We ran PBE0-D3(BJ)/SMD//B3LYP-D4 on the two-HF pathway for Hf–O cleavage in the Hf(OH)<sub>3</sub>-OHf(OH)<sub>3</sub> model of HfO<sub>2</sub> in aqueous solution (explicit solvation by 3 extra waters, 1 molar etchant in preassociated form, bond from metal to entering group formed first) (remark: this method missed its lab check; includes the metal's uptake of water; the metal may hold too few waters; forms with a further bridge, which can be much lower, were left out) and found that its Gibbs energy at 25 °C of the second transition state, where the hafnium–fluorine bond forms, referenced to infinitely separated reactants is -94.1 kJ mol⁻¹.

We ran LC-ωPBE-D3(BJ)/SMD//B3LYP-D4 on scission of the hafnium–oxygen bond of Hf(OH)<sub>3</sub>-OY(OH)<sub>2</sub>(H<sub>2</sub>O), a cluster model of doped or mixed HfO<sub>2</sub>, by H<sub>3</sub>PO<sub>4</sub> in water (3 additional explicit H₂O, etchant at 1 mol L⁻¹, path starting with binding of the new group at the metal center) (remark: this method missed its lab check; in ωB97M-V/SMD it lies below a neighboring minimum, so is no barrier from that side; includes the metal's uptake of water; the metal may hold too few waters; forms with a further bridge, which can be much lower, were left out) and found that its G(TS2) − G(separated reactants) for H transfer at 25 °C is -170.0 kJ mol⁻¹.

We ran LC-ωPBE-D3(BJ)/SMD//B3LYP-D4 on the aqueous cleavage of the Si-Ge bond of SiH2-Ge on an edge of a ten-atom cage cut from silicon and capped with H, as on a (100) face, with Si elsewhere (a cluster model of SiGe) by HF2⁻ (3 added explicit waters, c(etchant) = 1 mol/L, along the associative path) (remark: this method missed its lab check; no saddle was found, so a constrained structure stands in for it) and found that its free energy of the second transition state (Si–Ge bond breaking) relative to the isolated reactants at 25 °C is 101.7 kJ mol⁻¹.

We ran ωB97M-V/SMD//B3LYP-D4 on the aqueous cleavage of the Mo-O bond of MoO2(OH)-OMoO2OH (a cluster model of MoO3) by HF (1 further explicit water, etchant at 1 mol/L, a path on which the metal first binds the new group) (remark: this method missed its lab check; no saddle was found, so a constrained structure stands in for it; includes the metal's uptake of water; the metal may hold too few waters; forms with a further bridge, which can be much lower, were left out) and found that its free energy of the second transition state (Mo–O bond breaking) relative to the isolated reactants at 25 °C is 26.9 kJ mol⁻¹.